Calculated properties

Within r²SCAN, InGd3O6 [R-3] is found to have a vibrational Helmholtz free energy at 50 K of 54 meV per atom, a vibrational Helmholtz free energy at 100 K of 52 meV per atom, a vibrational Helmholtz free energy at 200 K of 41 meV per atom, a vibrational Helmholtz free energy at 298 K of 22 meV per atom, a vibrational Helmholtz free energy at 600 K of -77 meV per atom and a vibrational Helmholtz free energy at 1000 K of -265 meV per atom.

Ta3NaO8 [Ibam] was studied in r²SCAN, where its average on-site harmonic force constant for sodium equals 31 N/m, its average on-site harmonic force constant for tantalum equals 503 N/m and its average on-site harmonic force constant for oxygen equals 258 N/m.

Within PBEsol+SOC, Li2IrIn [F-43m] is found to have a temperature coefficient of resistance (TCR) at 300 K of 0.37 % per K, a resistivity ρ at T = 77 K of 1.7 μΩ·cm, a 8 nm wire resistivity at 300 K along the best of three axes of 26 μΩ·cm, a current-weighted MFP at 300 K of 13 nm, a Drude scattering time τ at 300 K of 16 fs and an electronic part of the thermal conductivity at 300 K derived from the electrical resistivity via the W–F law of 79 W m-1 K-1.

Within r2SCAN+U, α-MnTe2O5 is found to have a largest phonon frequency in the Brillouin zone of 769 cm^-1, a mean vibrational frequency of 326 cm^-1, a first-moment Debye temperature of 625 K, a maximum phonon gap width Δω_max of 70 cm^-1, an energy of zero-point lattice vibrations of 60.6 meV per atom and a specific heat c_v at 298 K of 0.403 J/(g K).